* GaSb (space group F-43m) doped with 2.7×10²⁰ cm⁻³ Te occupying 1.56% of the Sb sublattice, neutral dopant repeated periodically, cell clamped at the dopant-free r2SCAN+rVV10 lattice, SO coupling ignored: LAK on r2SCAN geometries (remark: the same calculation in HSE06 missed its lab check; the sampled k-points may miss some valleys) increase in the absorption threshold energy on adding the same number of electrons to the undoped host in jellium 0.384 eV, m*_opt (undoped host + jellium, same electron concentration) 0.162 m₀, unscreened plasma energy ħω_p of the undoped host at the same electron density in jellium 1.53 eV
* ZnSe (F-43m) with a substitutional lithium concentration of 1.4×10²¹ cm⁻³ (6.25% of the zinc sublattice), non-SOC calculation, ordered array of neutral impurities, host at its undoped r2SCAN lattice constants: HSE06 on r2SCAN geometries (remark: this method missed its lab check) rigid-band blue shift of the absorption edge of the undoped host at the same hole density 0.441 eV, rigid-band optical mass of the undoped host at the same hole density 0.693 m₀, unscreened plasma energy of the undoped host in the rigid-band approximation at the same hole concentration 1.65 eV
* InAs (space group F-43m) doped with 5.6×10²⁰ cm⁻³ Hg occupying 3.12% of the In sublattice, neutral dopant repeated periodically, cell clamped at the dopant-free r2SCAN+rVV10 lattice, SO coupling ignored: TASK on r2SCAN geometries (remark: the same calculation in HSE06 missed its lab check) rigid-band blue shift of the absorption edge of the undoped host at the same hole density 0.365 eV, rigid-band optical mass of the undoped host at the same hole density 0.460 m₀, unscreened plasma energy of the undoped host in the rigid-band approximation at the same hole concentration 1.29 eV
* Zn2SnO4 (P4122) with 3.12% F substitution for O (1.5×10²¹ cm⁻³), periodic array of neutral dopants, site beside 3 Zn and 1 Sn, at the undoped r2SCAN lattice, site symmetry 1, no SOC: r²SCAN (remark: the same calculation in HSE06 missed its lab check; another form is close in energy, and other methods may prefer it) Burstein–Moss shift of the undoped host at the same electron concentration in the rigid-band approximation 1.375 eV, optical effective mass for the same electron doping modeled by a rigid Fermi-level shift in the undoped host 0.471 m₀, unscreened free-carrier plasma energy from rigid filling of the undoped host's conduction bands to the same electron concentration 2.13 eV
* ZnTe (F-43m) with a substitutional nitrogen concentration of 1.1×10²¹ cm⁻³ (6.25% of the tellurium sublattice), neutral dopant repeated periodically, cell clamped at the dopant-free r2SCAN+rVV10 lattice, SO coupling ignored: TASK on r2SCAN geometries (remark: the same calculation in HSE06 missed its lab check) increase in the optical gap ΔE_g,opt -0.226 eV, hole Drude effective mass 0.582 m₀, unscreened plasma energy ħω_p 1.62 eV
* InAs (F-43m) with Sn on 3.12% of the As sites (5.6×10²⁰ cm⁻³), periodic array of neutral dopants, at the undoped r2SCAN+rVV10 lattice, no spin-orbit coupling: LAK on r2SCAN geometries (remark: the same calculation in HSE06 missed its lab check) rigid-band blue shift of the absorption edge of the undoped host at the same hole density 0.353 eV, rigid-band optical mass of the undoped host at the same hole density 0.490 m₀, unscreened plasma energy of the undoped host in the rigid-band approximation at the same hole concentration 1.25 eV
* GaSb (space group F-43m) doped with 2.7×10²⁰ cm⁻³ S occupying 1.56% of the Sb sublattice, neutral dopant repeated periodically, cell clamped at the dopant-free r2SCAN+rVV10 lattice, SO coupling ignored: TASK on r2SCAN geometries (remark: the same calculation in HSE06 missed its lab check) Burstein–Moss shift of the undoped host at the same electron concentration in the rigid-band approximation 0.464 eV, optical effective mass for the same electron doping modeled by a rigid Fermi-level shift in the undoped host 0.160 m₀, unscreened free-carrier plasma energy from rigid filling of the undoped host's conduction bands to the same electron concentration 1.54 eV
* hexagonal 2H-MoTe2 (P63/mmc) with Te sites 2.08% occupied by I (5.4×10²⁰ dopants/cm³), bulk layered compound, periodic impurities in the neutral charge state, lattice vectors from r2SCAN+rVV10 before doping, SOC off: TASK on r2SCAN+rVV10 geometries (remark: the same calculation in HSE06 missed its lab check) Burstein–Moss shift of the undoped host at the same electron concentration in the rigid-band approximation 0.075 eV, optical effective mass for the same electron doping modeled by a rigid Fermi-level shift in the undoped host 0.726 m₀, unscreened free-carrier plasma energy from rigid filling of the undoped host's conduction bands to the same electron concentration 1.01 eV
* Zn2SnO4 (P4122) with Ta on 6.25% of the Sn sites (7.7×10²⁰ cm⁻³), periodic array of neutral dopants, at the undoped r2SCAN lattice, no spin-orbit coupling: TASK on r2SCAN geometries (remark: the same calculation in HSE06 missed its lab check) Burstein–Moss shift of the undoped host at the same electron concentration in the rigid-band approximation 0.881 eV, optical effective mass for the same electron doping modeled by a rigid Fermi-level shift in the undoped host 0.416 m₀, unscreened free-carrier plasma energy from rigid filling of the undoped host's conduction bands to the same electron concentration 1.60 eV
* GaAlAs2:Se (P-4m2, [Se] = 3.4×10²⁰ cm⁻³, 1.56% of As sites), ordered alloy, periodically repeated neutral dopants, lattice constants fixed at the undoped r2SCAN values, no SOC: LAK on r2SCAN geometries (remark: the same calculation in HSE06 missed its lab check) Burstein–Moss shift of the undoped host at the same electron concentration in the rigid-band approximation 0.184 eV, optical effective mass for the same electron doping modeled by a rigid Fermi-level shift in the undoped host 0.311 m₀, unscreened free-carrier plasma energy from rigid filling of the undoped host's conduction bands to the same electron concentration 1.23 eV
* β-Ga2O3 (C2/m) with Re on 4.17% of the Ga sites (1.6×10²¹ cm⁻³), periodic array of neutral dopants, site beside 6 O, at the undoped r2SCAN lattice, site symmetry m, no spin-orbit coupling: r²SCAN (remark: the same calculation in HSE06 missed its lab check; dopant states pin the Fermi level, so the carrier count is an estimate) Burstein–Moss shift of the undoped host at the same electron concentration in the rigid-band approximation 0.604 eV, optical effective mass for the same electron doping modeled by a rigid Fermi-level shift in the undoped host 0.350 m₀, unscreened free-carrier plasma energy from rigid filling of the undoped host's conduction bands to the same electron concentration 1.17 eV
* heavily Cl-doped In2O3 (Ia-3) with 1.04% substitution on the O sublattice (4.8×10²⁰ cm⁻³), non-SOC calculation, ordered array of neutral impurities, host at its undoped r2SCAN lattice constants: TASK on r2SCAN geometries (remark: the same calculation in HSE06 missed its lab check) Burstein–Moss shift of the undoped host at the same electron concentration in the rigid-band approximation 0.768 eV, optical effective mass for the same electron doping modeled by a rigid Fermi-level shift in the undoped host 0.345 m₀, unscreened free-carrier plasma energy from rigid filling of the undoped host's conduction bands to the same electron concentration 1.38 eV
* ZnO (space group P6_3mc) doped with 5.9×10²⁰ cm⁻³ of Lu replacing 1.39% of the Zn atoms, non-SOC calculation, ordered array of neutral impurities, host at its undoped r2SCAN lattice constants: TASK on r2SCAN geometries (remark: the same calculation in HSE06 missed its lab check) Burstein–Moss shift of the undoped host at the same electron concentration in the rigid-band approximation 0.882 eV, optical effective mass for the same electron doping modeled by a rigid Fermi-level shift in the undoped host 0.398 m₀, unscreened free-carrier plasma energy from rigid filling of the undoped host's conduction bands to the same electron concentration 1.43 eV
* wurtzite CdS, space group P6₃mc (No. 186), doped with I at 1.39% of the S sites (2.8×10^20 cm^-3), neutral dopant repeated periodically, cell clamped at the dopant-free r2SCAN+rVV10 lattice, SO coupling ignored: TASK on r2SCAN geometries (remark: the same calculation in HSE06 missed its lab check) Burstein–Moss shift of the undoped host at the same electron concentration in the rigid-band approximation 0.664 eV, optical effective mass for the same electron doping modeled by a rigid Fermi-level shift in the undoped host 0.332 m₀, unscreened free-carrier plasma energy from rigid filling of the undoped host's conduction bands to the same electron concentration 1.07 eV
* carbon-doped GaAlAs2 (P-4m2) with [C_As] = 1.4×10²¹ cm⁻³ (6.25% of that sublattice), ordered alloy, periodically repeated neutral dopants, lattice constants fixed at the undoped r2SCAN values, no SOC: LAK on r2SCAN geometries (remark: the same calculation in HSE06 missed its lab check) rigid-band blue shift of the absorption edge of the undoped host at the same hole density 0.330 eV, rigid-band optical mass of the undoped host at the same hole density 0.526 m₀, unscreened plasma energy of the undoped host in the rigid-band approximation at the same hole concentration 1.89 eV
* GaAlAs2:Si (P-4m2, [Si] = 3.4×10²⁰ cm⁻³, 3.12% of Al sites), ordered alloy, periodically repeated neutral dopants, lattice constants fixed at the undoped r2SCAN values, no SOC: r²SCAN (remark: the same calculation in HSE06 missed its lab check) Burstein–Moss shift of the undoped host at the same electron concentration in the rigid-band approximation 0.312 eV, optical effective mass for the same electron doping modeled by a rigid Fermi-level shift in the undoped host 0.277 m₀, unscreened free-carrier plasma energy from rigid filling of the undoped host's conduction bands to the same electron concentration 1.31 eV